Formula  System  Method  Remark  Result
*CH2NC → *CH2 + *CN on the Si-terminated (111) facet of CoSi2  -  RPBE//rev-vdW-DF2  not checked against measurements  ΔE_rxn (species adsorbed separately) -0.12 eV
amorphous Ta2O5 with 4.7 OH/nm²  reaction [C2H5O]* + Hf(NMe2)4 → NMe2* + [C2H5O]Hf(NMe2)3 (Hf(NMe2)4 = tetrakis(dimethylamido)hafnium) at a full inhibitor layer of ethanol (bound by EtOH + OH* → C2H5O* + H2O; 4.7 per nm²), 1.27 nm² cell  rev-vdW-DF2//r2SCAN+rVV10  not checked against measurements; in the adsorbed product the ligand only bridges to the surface; one patch of a glass that a learned potential made; the slab has a lower form  ΔE, separated reactants → adsorbed products -0.99 eV
otherwise clean silicon (001) surface with (2×1) terraces separated by rebonded SB steps  reaction H* + H* → H2(g) (recombinative desorption) at the two atoms of the upper terrace's last dimer (Si-H and Si-H), 4.73 nm² cell  r2SCAN+rVV10  not checked against measurements; other bonds change too; the steps were kept buckled, though a level form with spins is lower in some methods  reaction energy including product desorption 1.98 eV; product desorption energy 0.04 eV
Pt(111) with a terrace F coverage of 0.9 nm⁻²  etch step *PtF4 + *F → PtF5(g) (the Pt is an adatom, and takes F from the terrace), 1.07 nm² cell  rev-vdW-DF2//r2SCAN+rVV10  not checked against measurements; its electronic state is in doubt; the initial surface has a lower form  ΔE_r for forming the adsorbed products, before they desorb 0.13 eV
*CH3C(O)CHCCH2 → *CH3C(CH)O + *CH2C on the Si-terminated (111) facet of NiSi2  -  r2SCAN+rVV10//rev-vdW-DF2  not checked against measurements  ΔE_rxn (species adsorbed separately) 0.77 eV
a-Si3N4 slab terminated by NH2 (4.3 nm⁻²) and NH (4.3 nm⁻²)  reaction CF3C2H4SH → C3H4F3S* + H* (by S-H scission, opening one of the surface's Si-N bonds), 1.16 nm² cell  ωB97M-V//r2SCAN+rVV10  not checked against measurements; its edge-sharing tetrahedra may be unusually reactive; one patch of a glass that a learned potential made; the slab has a lower form  ΔE, separated reactants → adsorbed products -0.54 eV
amorphous HfO2 (6.7 OH/nm²) after the reaction Ru(dmbd)(CO)3 → Ru(dmbd)(CO)2* + CO  reaction Ru(dmbd)(CO)2* + H2 → RuH(CO)2(dmbd·H)* (and then RuC8H12O2 leaves to the gas), 1.19 nm² cell  rev-vdW-DF2//r2SCAN+rVV10  not checked against measurements; one patch of a glass that a learned potential made; the precursor's own reaction is doubtful  E(adsorbed products) − E(separated reactants), with the surface annealed -0.45 eV; ΔE_r for non-interacting reactants going to non-interacting products, with the surface annealed 0.30 eV; by-product desorption energy 0.74 eV
reaction Rh(acac)(CO)* → Rh(CO)* + acac* on Si-terminated MnP-type RhSi(011) (axes b < a < c)  acac: acetylacetonate  r2SCAN+rVV10//rev-vdW-DF2  this method puts whole depositions too far uphill  ΔE_rxn (species adsorbed separately) -0.05 eV